HSE06 (partly with r²SCAN force constants) + T-matrix run on 4H-SiC, Ta in an interstitial position, 4H phase, in the +3 charge state (remark: not checked against measurements; the defect's scattering is probably a little low; a charged defect's resonance can depend on the cell's size; from a small supercell, whose images affect the defect strongly) finished: lowest frequency of resonant phonon scattering, identified from phase shifts, sharp or broad = 3.5 THz